Formula & System & Method & Remark & Energy of the molecular precursor state relative to the gas-phase molecule plus the empty glass [eV] \\
\hline
silicon-rich amorphous SiN:H network in which H makes up 13% of the atoms (Si₅₂N₅₆H₁₆ cell) & reaction Si-N + H2 → Si-H + H-N of one molecule with one Si-N bond, a single typical 1.71 Å bond between the attacked Si (bound to 4 N) and the leaving N (bound to 3 Si, angles to the bond 105° and 117°) & rev-vdW-DF2 on r2SCAN+rVV10 geometries & not checked against measurements; the glass is a bond-switching model & -0.07 \\
amorphous fluorinated silicon oxide (SiOF) with 7 at.% fluorine (simulation cell Si₃₆F₈O₆₈) & reaction Si-O + HF → Si-F + H-O of one molecule with one Si-O bond, for one 1.63 Å Si–O bond selected for low product energy, attacked Si coordinated by 4 O, leaving O by 2 Si, Si–O–Si angle 123° & r2SCAN on r2SCAN+rVV10 geometries & not checked against measurements; the glass is a bond-switching model & -0.30 \\